DFT results

Formula  Space group  Case  Functional  Heat of formation [eV atom⁻¹]
orthorhombic La₃PS₂  No. 71  without spin polarization  DFT (r2SCAN)  -2.3
orthorhombic Sr₂Pt₃Al₅  No. 72  -  DFT (r2SCAN)  -0.9
tetragonal RbZn₄P₃  No. 123  -  DFT (r2SCAN)  -0.4
W3Fe3N  Fd-3m  -  DFT (r2SCAN)  0.0
NiAs-type IrSb  -  -  DFT (PBEsol)  -0.2
orthorhombic barium monoferrite  No. 36  -  hybrid DFT (HSE06)  -2.2
Gd2Re3Os  P63/mmc  -  DFT (r2SCAN)  -0.2
Ir2ZrSi  Pnma  -  DFT (r2SCAN)  -1.0
trigonal Co₂AlSi₂  No. 164  -  DFT (PBEsol)  -0.6
tetragonal Hf₃Ir₅B₂  No. 127  -  DFT (PBEsol)  -0.8
hexagonal GdPdZn  No. 189  -  DFT (r2SCAN)  -0.7
orthorhombic IrPt₃Al₂  No. 51  -  DFT (r2SCAN)  -0.8
Cr15Ta16O84(SO4)  R3m  -  r2SCAN+rVV10  -2.4
LuZr5Ge4  Amm2  -  DFT (r2SCAN)  -0.9
Ca2Ir  I4/mcm  -  DFT (r2SCAN)  -0.3
trigonal CoCu₃Ga₆  No. 156  -  revTPSS  -0.2
orthorhombic YNiSn  No. 62  -  DFT (r2SCAN)  -0.7
Ho2Pt9Ge3  C2/c  -  DFT (r2SCAN)  -0.8
orthorhombic Sn₃S  No. 25  -  r2SCAN+rVV10  -0.2
HfTaAlC  P63mc  -  DFT (r2SCAN)  -0.7
L21 ScPt₂In  -  -  DFT (r2SCAN)  -1.0
cubic PdBi₃  No. 204  -  DFT (r2SCAN)  -0.1
Rh7WSe36Cl24  P1  -  r2SCAN+rVV10  -0.5
Hf2Te3  R-3  -  r2SCAN+rVV10  -0.9
orthorhombic KTlS₃  No. 36  -  r2SCAN+rVV10  -0.6
orthorhombic Ca₂₃PdHf₄O₃₂  No. 65  -  DFT (r2SCAN)  -3.2
tetragonal RhSn₂  No. 140  -  r2SCAN+rVV10  -0.4
cubic Mg₂₄Ni₇MnO₃₂  No. 221  -  r2SCAN+U  -2.6
trigonal Al₃₅GeAs₃₆  No. 164  -  DFT (r2SCAN)  -0.3
monoclinic Tl₇AgS₈O₂₄F₈  No. 8  -  hybrid DFT (HSE06)  -1.5
hexagonal Zr₅ZnSn₃  No. 193  -  DFT (r2SCAN)  -0.6
tetragonal Gd₃Ni₂Si₂N₃  No. 139  -  DFT (r2SCAN)  -1.3